When an N atom (in C11H24N3Zr; bonded to 2 C and Zr; N-C 1.45 Å, N-Zr 2.11 Å) of reacted ZrCp(NMe2)3 (turned into C11H24N3Zr (with H from the slab, on O)) on (0001)-oriented β-Si₃N₄ with surface concentrations of 6.0 × 10¹⁴ OH/cm² and 6.0 × 10¹⁴ NH/cm² (coverage 0.67 per nm²) is calculated with PBEsol ΔSCF on r2SCAN+rVV10 geometries (remark: not checked against measurements; the surface is metastable, as it has a lower form; other products may be lower), the core-level N 1s binding-energy shift (relative to N bonded to 2 C and Zr in gaseous ZrCp(NMe2)3, a mean over 3 such atoms) is -0.22 eV.
We ran PBEsol ΔSCF on r2SCAN geometries on Ag at an interstitial site in wurtzite gallium mononitride (charge +1, atom: N with 3 Ga at 1.87 to 1.95 Å and 1 Ag at 2.06 Å, 2.1 Å from the defect) (remark: such values missed their lab check) and found that its core-level N 1s binding-energy shift (relative to the perfect crystal) is -0.41 eV.
We ran r2SCAN ΔSCF on r2SCAN+rVV10 geometries on an N atom (in C2H8NSi; bonded to H, C and Si; accepting an H bond from O) of the adsorbed product of the step O-SiH2(NEt2)* → O-SiH2(NHEt)* + CH2=CH2 (earlier: SiH2(NEt2)2 binds at O-H and loses NEt2 as HNEt2) on a-SiO₂ with OH coverage of 4.1 nm⁻² (coverage 0.69 per nm²) (remark: not checked against measurements; one small patch, and a learned potential made the glass; the surface is metastable, as it has a lower form; the product may have lower forms) and found that its core-level N 1s binding-energy shift (relative to N bonded to 2 C and Si in gaseous SiH2(NEt2)2) is 0.96 eV, its initial-state part of the N 1s shift (relative to N bonded to 2 C and Si in gaseous SiH2(NEt2)2) is 1.30 eV and its final-state (screening) part of the N 1s shift (relative to N bonded to 2 C and Si in gaseous SiH2(NEt2)2) is -0.34 eV.
When an N atom (in N2O; bonded to N and O) of reacted N2O (turned into CH3N2O (with CH3 from the slab, on Si)) on Si(111), with one CH3 on each top Si atom (coverage 0.87 per nm²) is calculated with PBEsol ΔSCF on r2SCAN+rVV10 geometries (remark: not checked against measurements; other products may be lower; less sure, as electrons probably drifted into a level that the hole pulls down), the core-level N 1s binding-energy shift (relative to N bonded to N and O in gaseous N2O) is -7.65 eV.
We ran PBEsol ΔSCF on r2SCAN+rVV10 geometries on an N atom (bonded to 2 C and Hf; one of 4 alike) of intact adsorbed Hf(NEt2)4 on hydroxylated (1̄11) surface of monoclinic HfO₂ with 2.3 terminal and 2.3 bridging OH groups per nm² (coverage 0.57 per nm²) (remark: not checked against measurements; at best metastable, as a reacted form is lower) and found that its core-level N 1s binding-energy shift (relative to N bonded to 2 C and Hf in gaseous Hf(NEt2)4) is -0.61 eV.
When an N atom (in a molecule with no bond to the surface; bonded to N and C) of intact adsorbed benzotriazole on Ru(0001) with 1 ML of H in fcc sites (coverage 0.99 per nm²) is calculated with PBEsol ΔSCF on r2SCAN+rVV10 geometries (remark: not checked against measurements; a charge-transfer final state, so the main line may lie higher), the core-level N 1s binding-energy shift (relative to N bonded to N and C in gaseous benzotriazole, after adding the adsorbate-free surface's work function) is -1.43 eV.
We ran r2SCAN ΔSCF on HSE06 geometries on an N atom (bonded to 4 Ga at 1.95 to 2.08 Å; 3.0 Å from the defect's centre; 6.2 Å into the GaN from the interface at the N face (000-1) of GaN) at an N vacancy (charge -1; 6.2 Å into the GaN from the interface at the N face (000-1) of GaN) in a stack of pseudomorphic Al0.25Ga0.75N on GaN(0001) (remark: atoms' shifts narrowly missed their lab check; one small model of the interface; the alloy is an ordered stand-in) and found that its core-level N 1s binding-energy shift (relative to the same atom without the defect) is -0.41 eV.
When an N atom (bonded to 2 Si at 1.73 Å and 1 Ga at 1.94 Å; 2.6 Å from the defect's centre; 1.2 Å into the amorphous Si3N4 from the interface at the Ga face (0001) of GaN) at an N vacancy (charge 0; spin moment 1 μB; 3.4 Å into the amorphous Si3N4 from the interface at the Ga face (0001) of GaN) in a stack of Si3N4 on the polar faces of GaN is calculated with HSE06 ΔSCF (remark: atoms' shifts narrowly missed their lab check; one small model of the interface; the mean of any spin-split line; includes this model's interface dipole), the core-level N 1s binding-energy shift (relative to the mean line inside the GaN without the defect) is -0.35 eV.
We ran r2SCAN ΔSCF on HSE06 geometries on an N atom (bonded to 4 Si at 1.73 to 1.97 Å; 3.0 Å from the defect's centre; 4.1 Å into the amorphous Si3N4 from the interface at the N face (000-1) of Al0.25Ga0.75N) at interstitial H (charge -1; 5.4 Å into the amorphous Si3N4 from the interface at the N face (000-1) of Al0.25Ga0.75N) in a stack of Si₃N₄/Al₀.₂₅Ga₀.₇₅N (polar faces) (remark: atoms' shifts narrowly missed their lab check; one small model of the interface; includes a wider rearrangement of the stack; includes this model's interface dipole) and found that its core-level N 1s binding-energy shift (relative to the mean line inside the Al0.25Ga0.75N without the defect) is 1.06 eV.
We ran r2SCAN ΔSCF on r2SCAN+rVV10 geometries on an N atom (bonded to 3 C, and to Ti of the surface) of intact adsorbed NEt3 on surface-hydroxylated anatase TiO₂(001) (4.7 OH_t/nm²) (coverage 0.78 per nm²) (remark: not checked against measurements; the real surface's full reconstruction is left out; at best metastable, as a reacted form is lower) and found that its core-level N 1s binding-energy shift (relative to N bonded to 3 C in gaseous NEt3) is 0.41 eV, its initial-state part of the N 1s shift (relative to N bonded to 3 C in gaseous NEt3) is 2.05 eV and its final-state (screening) part of the N 1s shift (relative to N bonded to 3 C in gaseous NEt3) is -1.64 eV.